{"compound": "H_i point defect near the interface of a-HfO₂ on a-SiO₂", "system": "5.5 Å from interface 2 in a-HfO₂, bonded to 1 O for q = +2 and to 3 Hf for q = -1", "method": "HSE06", "remark": "one site in one model; a charge may be bound only by the small cell", "net spin moment (charge state +2) [μB]": 1, "length of the H atom's shortest bond, to O (charge state +2) [Å]": 0.999, "intrinsic atomic orbital (IAO) charge of the H atom (charge state +2) [e]": 0.36, "largest Hirshfeld spin of one atom, on O (charge state +2) [μB]": 0.60}
{"compound": "a-SiOₓ with x = 1.5 and one extra Zn atom", "system": "for q = +1, averaged over cells with only the lowest-energy site of each counted", "method": "r²SCAN", "remark": "the glass is a bond-switching model", "net spin moment [μB]": 1}
{"compound": "O dangling bond (backed by one Si) with Cl in place of the O near the interface of SiO2 on the polar faces of 4H-SiC", "system": "depth 3.3 Å in a-SiO₂ from interface 1, on Si-face 4H-SiC (0001)", "method": "HSE06", "remark": "one site in one model", "net spin moment (charge state 0) [μB]": 0.00, "length of the Cl atom's shortest bond, to Si (charge state 0) [Å]": 1.992, "intrinsic atomic orbital (IAO) charge of the Cl atom (charge state 0) [e]": -0.27}
{"compound": "O vacancy decorated with SH near the interface of amorphous Al₂O₃ on amorphous InGaZnO₄", "system": "within non-crystalline Al₂O₃, 0.6 Å from interface no. 1", "method": "HSE06", "remark": "one site in one model; the passivant doesn't stay bonded at the defect", "net spin moment (charge state +2) [μB]": 1, "largest Hirshfeld spin of one atom, on S (charge state +2) [μB]": 0.42}
{"compound": "yttrium atom replacing sulfur in a free-standing 2H-MoS₂ monolayer", "method": "HSE06", "remark": "such sites, shapes and spins missed their lab check", "net spin moment (charge +1) [μB]": 2, "distance from the Y atom to its nearest neighbour, Mo (charge +1) [Å]": 2.97, "Bader charge of the Y atom (charge +1) [e]": 1.74, "net spin moment (charge 0) [μB]": 1, "distance from the Y atom to its nearest neighbour, Mo (charge 0) [Å]": 2.85, "Bader charge of the Y atom (charge 0) [e]": 1.65}
{"compound": "oxygen vacancy near the a-SiO₂/a-InGaZnO₄ interface (model 2)", "system": "1.8 Å deep in the a-SiO₂ layer measured from interface 2, bonded to 1 In and 1 Si", "method": "HSE06", "remark": "one site in one model", "net spin moment (charge state +2) [μB]": 0.00, "shortest distance across the vacancy, Si-In (charge state +2) [Å]": 4.81}
{"compound": "O_i point defect near the interface of a-Al₂O₃ on a-InGa₃Zn₂O₈", "system": "0.9 Å into the amorphous InGa3Zn2O8 from interface 2, bonded to 1 Al + 1 In + 1 O at charge +2, bonded to 1 Ga + 1 In + 1 Zn at charge -2", "method": "HSE06", "remark": "one site in one model", "net spin moment (charge state +1) [μB]": 1, "length of the O atom's shortest bond, to O (charge state +1) [Å]": 1.5, "intrinsic atomic orbital (IAO) charge of the O atom (charge state +1) [e]": -0.47, "largest Hirshfeld spin of one atom, on O (charge state +1) [μB]": 0.50}
{"compound": "an adatom of Ga on free-standing monolayer GaSe", "method": "HSE06", "remark": "such sites, shapes and spins missed their lab check", "net spin moment (charge +1) [μB]": 0.0, "net spin moment (charge 0) [μB]": 1, "net spin moment (charge -1) [μB]": 0.0}
{"compound": "a Ge dangling bond (backed by three Si) near the interface of SiO2 on relaxed Si0.75Ge0.25(001)", "system": "0.6 Å into the Si0.75Ge0.25 from interface 2", "method": "HSE06", "remark": "one site in one model", "net spin moment (charge state -1) [μB]": 0.00, "length of the Ge atom's shortest bond, to Si (charge state -1) [Å]": 2.38, "intrinsic atomic orbital (IAO) charge of the Ge atom (charge state -1) [e]": -0.33}
{"compound": "Nb substituting for Mo in free-standing monolayer MoSi₂N₄", "method": "HSE06", "remark": "such sites, shapes and spins missed their lab check", "net spin moment (charge +1) [μB]": 0.0, "distance from the Nb atom to its nearest neighbour, N (charge +1) [Å]": 2.10, "Bader charge of the Nb atom (charge +1) [e]": 2.12, "net spin moment (charge 0) [μB]": 1, "distance from the Nb atom to its nearest neighbour, N (charge 0) [Å]": 2.10, "Bader charge of the Nb atom (charge 0) [e]": 2.11}
{"compound": "O vacancy near an interface of the HfO₂/SiO₂/Si(001) stack", "system": "in amorphous HfO₂, 1.6 Å from the first SiO₂/HfO₂ interface (interface 2), site coordinated by 3 Hf", "method": "HSE06", "remark": "one site in one model; the defect moves or rebonds away from this site", "net spin moment (charge state +2) [μB]": 0.00, "shortest distance across the vacancy, Hf-Hf (charge state +2) [Å]": 3.34}
{"compound": "Si vacancy with added 3 H near the interface of SiO2 on Si(001) (model 3)", "system": "at a depth of 3.4 Å in the Si from interface 1", "method": "HSE06", "remark": "one site in one model", "net spin moment (charge state -1) [μB]": 0.00}
{"compound": "As on S's site in free-standing monolayer 2H-WS2", "method": "HSE06", "remark": "the spin is unsure; such sites, shapes and spins missed their lab check", "net spin moment (charge +1) [μB]": 2}
{"compound": "W on In's site with added H near the interface of amorphous Al2O3 on bixbyite In2O3(001)", "system": "0.9 Å into the bixbyite In2O3 from interface 1", "method": "HSE06", "remark": "one site in one model; the passivant doesn't stay bonded at the defect; its depth differs with its charge", "net spin moment (charge state +4) [μB]": 0.00}
{"compound": "Si₄O₅N₂ on a Si(001) substrate", "system": "Si dangling bond (backed by three Si, a centre of the Pb family) with N in place of the Si near the interface, at a depth of 0.9 Å in the Si from interface 1", "method": "HSE06", "remark": "one site in one model", "net spin moment (charge state 0) [μB]": 0.00, "length of the N atom's shortest bond, to Si (charge state 0) [Å]": 1.835, "intrinsic atomic orbital (IAO) charge of the N atom (charge state 0) [e]": -0.98}
{"compound": "N_Se–V_Se complex with the vacancy across the layer in free-standing monolayer 2H-MoSe₂", "method": "HSE06", "remark": "such sites, shapes and spins missed their lab check", "net spin moment (charge +1) [μB]": 0.0, "distance from the N atom to its nearest neighbour, Mo (charge +1) [Å]": 1.92, "Bader charge of the N atom (charge +1) [e]": -1.36, "net spin moment (charge 0) [μB]": 1, "distance from the N atom to its nearest neighbour, Mo (charge 0) [Å]": 1.93, "Bader charge of the N atom (charge 0) [e]": -1.34}